First-principles data

1. Hf₃Pd₄Ge₂Si₂ (C2/m, No. 12), tantalum atom occupying a hafnium lattice site (Ta_{Hf}) (13-fold site), substitution level 1/9: r2SCAN+SOC DOS within ~0.4 eV of EF 0.343 states/eV per atom